Calculations on tetragonal LuAlHF₅ (I4mm) with PBEsol (remark: doubtful: the cell and its end members may not have kept one structure) yield an energy of mixing from LuAlF6 and LuAlH6 in the Fm-3m structure of 0.217 meV/atom.